Calculations on a neutral missing Sr atom in tetragonal Pd4SrSi2 (space group #136) (28-atom cell, chemical potentials of the pure elements) with MACE-MPA-0 (machine-learned potential) yield an E_form of 2.65 eV.